Task: estimate the PBE+D3(BJ) result for a 2D sheet of HfTaSe$_2$Te$_2$ (Pm) (3-layer).
Answer: density of states N(E) averaged over approximately E$_F$ ± 0.2 eV 0.488 states/eV per atom

Q: What does DFT-PBE give for a full-Heusler Ni$_2$MnSn(110) slab (slab thickness = 8.6 Å)?
A: The density of states N(E) averaged over approximately E$_F$ ± 0.2 eV is 0.652 states/eV per atom and the electron spin polarization in an energy window around E$_F$ is -28.87 %.